{"compound": "Pd5Zn", "space_group": "C2/m, no. 12", "method": "HISS", "calculated electronic band gap [eV]": 0.0}
{"compound": "Cl4Cs2F2Mn", "space_group": "I4/mmm, no. 139", "method": "HISS", "calculated electronic band gap [eV]": 2.4}
{"compound": "Rb2SnSrTe4", "space_group": "I-42m, no. 121", "system": "(100) face, 13.0 Å film", "method": "HSE06", "calculated electronic band gap [eV]": 2.1}
{"compound": "Ag4Cu3", "space_group": "C2/m, no. 12", "method": "HISS", "calculated electronic band gap [eV]": 0.0}
{"compound": "Ce2InPd2", "space_group": "P4/mbm, no. 127", "system": "(100) face, 3.8 Å film", "method": "PBEsol", "calculated electronic band gap [eV]": 0.0}
{"compound": "BiGaO3", "space_group": "Pnma, no. 62", "system": "(001) face, 10.8 Å film", "method": "HSE06", "remark": "doubtful: the cells may differ in a second way, such as a distortion that only some of them made, so their differences needn't come from the stated change", "calculated electronic band gap [eV]": 3.7}
{"compound": "BaPd2Sb2", "space_group": "P4/nmm, no. 129", "system": "(100) face, 4.7 Å film", "method": "r2SCAN", "calculated electronic band gap [eV]": 0.0}
{"compound": "Ca2Mg4Zn", "space_group": "R-3m", "method": "vdW-DF2", "calculated electronic band gap [eV]": 0.0}
{"compound": "Pb5MgSe3S3", "space_group": "P4/mmm", "method": "GW (G0W0 from r2SCAN)", "calculated electronic band gap [eV]": 0.8}
{"compound": "Nb5PdV3", "space_group": "Imm2, no. 44", "method": "r2SCAN", "calculated electronic band gap [eV]": 0.0}
{"compound": "Fr5AuBr4", "space_group": "I4/mmm", "system": "(100) surface, 7.8 Å film", "method": "r2SCAN", "calculated electronic band gap [eV]": 2.5}
{"compound": "chalcopyrite cadmium silicon arsenide", "space_group": "I-42d, no. 122", "method": "HSE12", "calculated electronic band gap [eV]": 1.8, "experiment": "band gap 1.55 eV (chalcopyrite, at Γ)"}